Simulation summary

With DFT-r2SCAN, we obtain for an In atom (bonded to 6 O; 3.74 Å from the defect) at an O vacancy (charge 0; the missing O was bonded to 2 In and 2 Zn; nearest metals In at 2.0 Å, In at 2.2 Å, Zn at 2.6 Å, Zn at 3.1 Å and In at 3.7 Å) in amorphous In-Ga-Zn oxide (In:Ga:Zn = 2:1:2) (remark: such values missed their lab check, which had only other elements; a learned potential made the glass; it may ionize in a larger cell; the sign means little, as η is near 1) a ¹¹⁵In C_Q of -334 MHz and an electric-field-gradient (EFG) asymmetry η of 0.97.

Calculations on randomly located oxygen interstitial defects (O_i) in copper (Cu) (Fm$\bar{3}$m) (N$_{defects}$/N$_{sites}$ = 2.9/100) with r²SCAN on PBEsol geometries yield a g(E$_{F}$), electronic density of states per atom at the Fermi level of 0.28 states/(eV atom).

Calculations on wz-ZnO ((0001) film, +2% epitaxial strain) with r²SCAN+rVV10 yield a density of 5.673 g cm⁻³, an effective polar phonon frequency (⊥ c) of 392 cm^-1 and an effective frequency of polar phonons polarised along c of 358 cm^-1.

With scalar-relativistic r²SCAN, we obtain for an isolated neutral Cd–Re atom pair (energetically lowest electronic state obtained) a HOMO energy at 0.9 Å of -4.83 eV, a HOMO energy at 1 Å of -5.01 eV, a HOMO energy at 1.1 Å of -5.14 eV, a HOMO energy at 1.2 Å of -5.10 eV, a HOMO energy at 1.3 Å of -4.97 eV and a HOMO energy at 1.4 Å of -4.41 eV.

With PBEsol ΔSCF on r²SCAN+rVV10 geometries, we obtain for an O atom (in OH; bonded to H, and to Si of the surface; one of 2 alike) of reacted H2O2 (split into 2 × OH (on Si)) on dimerized (100) surface of Si$_{0.5}$Ge$_{0.5}$ with (2×1) periodicity and one hydrogen atom adsorbed on each dimer atom (0.82 nm⁻² coverage) (remark: one random arrangement of the alloy; other products may be lower) an E$_{B}$(O 1s) (adsorbate-free surface E$_{vac}$ = 0, calibrated to one experimental line) of 536.62 eV.

With DD-PBE0 on r²SCAN geometries, we obtain for interstitially incorporated Al in amorphous Ta$_{2}$O$_{5}$ (q = +3, cell-to-cell mean) (remark: not checked against measurements; a learned potential made the glass; a lower path may be missing) an overall barrier to travel 10 Å from the most stable position of 2.77 eV.

Calculations on F$_{2}$ adsorbate on 4H-SiC(0001) with a complete Si–OH termination layer (coverage 1.02 per nm², reacted: split into F (on Si) and HF (with H from the surface, unbound), 1 F-F bond opened) with ωB97M-V//r²SCAN+rVV10 (remark: not checked against measurements; an idealized termination; other products may be lower) yield a reactive adsorption energy from the gas (negative if exothermic) of -4.09 eV.

Calculations on the gas-phase reaction AlCl3 + H2O → AlCl2(OH) + HCl with CCSD(T)//ωB97M-V (remark: not checked against measurements; the saddle lies below the separated products; the reactants first form a complex; the barrier from the reactants' complex may be much higher) yield a one-step activation enthalpy at 298 K relative to the separated reactants of -15.5 kJ mol⁻¹.

Calculations on SiHCl$_{3}$* on Si-terminated CoSi$_{2}$(111) with detailed balance with unit sticking on r²SCAN+rVV10//rev-vdW-DF2 (remark: the same calculation in rev-vdW-DF2 missed its lab check on binding energies) yield a log10 of the desorption rate constant in s⁻¹ at 200 °C of 12.2, a log10 of the desorption rate constant in s⁻¹ at 300 °C of 12.7 and a log10 of the desorption rate constant in s⁻¹ at 400 °C of 13.1.

With ωB97X-D3(BJ), we obtain for gaseous SiMe(OEt)3 (name: triethoxy(methyl)silane) a largest O–Si–O bond angle of 112 degrees.

Calculations on interstitial H (charge 0; as H on metal; nearest metals Zn at 1.7 Å, Zn at 2.0 Å, Ga at 3.0 Å, Ga at 3.1 Å and Ga at 3.1 Å) in amorphous Ga-Zn oxide (Ga:Zn = 1:1) with DFT-r2SCAN (remark: not checked against measurements; a learned potential made the glass; this form is never the stable one in HSE06) yield a standard deviation of the complete electron paramagnetic resonance line shape from hyperfine coupling to indium, gallium and hydrogen nuclei of 13.9 mT, an rms EPR linewidth ΔB$_{rms}$ (whole pattern, In, Ga and H hyperfine structure, top-contributing nucleus left out) of 1.4 mT and an unpaired-spin participation ratio relative to the cell size (about 160 atoms) of 0.049.

With r²SCAN + spin-orbit coupling, we obtain for CrB-type HfPt (r2SCAN-relaxed structure, a < c < b) (remark: the lattice has imaginary phonons at 295 K in one or more functionals) a ballistic conductance per unit area across the (111) plane of 0.476 ×10¹⁵ S/m².